## cubic RuAl (Pm3̄m), Cr at the Ru position (Cr_Ru)
r2SCAN results
remark: not checked against measurements
formation energy relative to that of Cr's most stable site (extreme Ru-rich limit, where a native defect costs no energy): 1.21 eV
formation energy relative to that of Cr's most stable site (extreme Al-rich limit, where a native defect costs no energy): 0.00 eV
formation energy relative to that of Cr's most stable site (chemical potentials midway between their two extremes): 0.27 eV

## orthorhombic TiSi₂ (Fddd), Cr at the Si position (Cr_Si), a shortest, b intermediate, c longest
PBEsol results
remark: not checked against measurements; it's magnetic in only some functionals
formation energy relative to that of Cr's most stable site (extreme Ti-rich limit, where a native defect costs no energy): 0.13 eV
formation energy relative to that of Cr's most stable site (extreme Si-rich limit, where a native defect costs no energy): 5.43 eV
formation energy relative to that of Cr's most stable site (chemical potentials midway between their two extremes): 2.78 eV

## orthorhombic NiSi (Pnma), Cr at the Si position (Cr_Si)
PBEsol results
remark: not checked against measurements
formation energy relative to that of Cr's most stable site (extreme Ni-rich limit, where a native defect costs no energy): 0.00 eV
formation energy relative to that of Cr's most stable site (extreme Si-rich limit, where a native defect costs no energy): 3.84 eV
formation energy relative to that of Cr's most stable site (chemical potentials midway between their two extremes): 1.78 eV